SrCaInN [Cmcm], calcium-site magnesium (Mg_Ca), 1 in 8 by DFT (r2SCAN) → DOS within ~0.4 eV of E_F 0.269 states/eV per atom
(010) Fe4ZnGa surface [C2/m], 8.1 Å film by hybrid DFT (HSE06) (remark: doubtful: it includes the strain energy of another functional's geometry) → specific surface energy 1.5 J/m2
chalcopyrite CuBSe2, copper-site palladium (Pd_Cu), 25% Pd by DD-RSH-CAM → theoretical energy gap between occupied and unoccupied states 1.104 eV, cell spin magnetic moment 1 μB, maximum spin magnetic moment on a single atom 0.587 μB
SrMoNiP2 [I-4m2], neutral Ni interstitial, 25-atom cell, from the pure elements by DFT (PBEsol) → E_form 1.2 eV
(10-10) Ti3Cu4Si2 surface [P-62m], 10.5 Å film by vdW-DF3-opt2 → vacuum work function 3.9 eV
Zn3CdGe4N8 [P1] by hybrid DFT (HSE06) → average nearest-neighbor distance around Cd (CN = 4) 2.215 Å
TiWSi [Pnma] by PET-OMAD-S (machine-learned potential) → formation energy from the elements -0.6 eV per atom
Fe5Al2Si [Fmmm], aluminum-site germanium (Ge_Al), 1 in 8 by DFT (PBEsol) → DOS within ~0.4 eV of E_F 0.807 states/eV per atom, spin polarization near E_F 1.40 %, cell spin magnetic moment 0.174 μB, maximum spin magnetic moment on a single atom 2.199 μB
Zr5Te6 [P-3m1], Sb substituting for Zr (site 1 of 4), 1 in 15 by hybrid DFT (HSE06) → substitution energy E_sub 3.3 eV
Sc3Zr3FeBi2 [P-62m], neutral antisite scandium on the zirconium sublattice (Sc_Zr), 27-atom cell, from the pure elements by MACE-MPA-0 (machine-learned potential) → E_form -0.1 eV
GaAlNAs [Cm], neutral missing aluminum atom (v_Al) (next to 3 N), 36-atom cell by DFT (PBEsol) → maximum host-atom displacement 0.425 Å
Ba3W2O9 [R-3c], Ce substituting for W, 1 in 4 by DFT (r2SCAN) → theoretical width of the largest electronic gap close to E_F 2.128 eV, theoretical energy gap between occupied and unoccupied states 0.414 eV
KCuTe [P-6m2] by hybrid DFT (HSE06) → theoretical E_g (direct) 1.616 eV, hole effective mass (harmonic mean over directions) 0.290 m₀
(010) Ni2AlP surface [P21/c], 13.6 Å film by DFT (LDA) → DOS within ~0.2 eV of E_F 0.420 states/eV per atom
(11-20) RuIrNi2Al4 surface [R-3m], 8.3 Å film by DFT (PBEsol) → vacuum work function 5.0 eV
MgSc2Pd4Sn [R-3m] by WC → DOS within ~0.2 eV of E_F 0.405 states/eV per atom
AgMnSe2 [P-3m1], (10-10) surface, 13.0 Å film by hybrid DFT (HSE06) → theoretical bandgap 0.0 eV
MgLa4Zn3 [Pmmm], Ca substituting for La (next to 6 La, 2 Mg and 6 Zn), 1 in 16 by DFT (PBEsol) → substitution energy E_sub 0.1 eV
Fe3B4 [Immm], boron-site sulfur (S_B) (9-fold site), 1 in 20 by DFT (r2SCAN) → substitution energy E_sub 3.1 eV
CsKCdPbO4 [P2/m] by DFT (r2SCAN) → theoretical bandgap 1.1 eV
Ag6InGa8 [R-3], neutral missing silver atom (v_Ag), 30-atom cell, from the pure elements by hybrid DFT (HSE06) (remark: doubtful: it includes the strain energy of another functional's geometry) → E_form 0.4 eV
BaSr2RhO5 [Immm] by r2SCAN+D3(BJ)-ATM → DOS within ~0.2 eV of E_F 0.272 states/eV per atom, spin polarization near E_F -76.26 %, maximum spin magnetic moment on a single atom 0.561 μB
(10-10) Li3LaAs2 surface [P-3m1], 18.7 Å film by r2SCAN+D3(BJ) → E_vac − E_VBM 4.1 eV
Ti5CuAl4 [P4/mmm] by DFT (PBEsol) → elastic constant C33 178.4 GPa, elastic constant C44 114.2 GPa, ν_VRH 0.261, speed of sound (longitudinal, polycrystalline) 7.003 km s⁻¹, transverse sound velocity v_t of the polycrystalline aggregate 3.980 km s⁻¹, elastic Debye temperature θ_D 530.1 K